First-principles data

- short-circuited Ti/wz-Al$_{0.67}$Sc$_{0.33}$N/Ti heterostructure with all layers (0001)-oriented, single-domain film of 8 cation layers, zigzag-chain ordering of the minority cation, hcp Ti coherently strained to the film: r²SCAN+rVV10 (remark: not checked against measurements) bulk ⟨Δz⟩ (mean out-of-plane polar cation–anion offset) 0.50 Å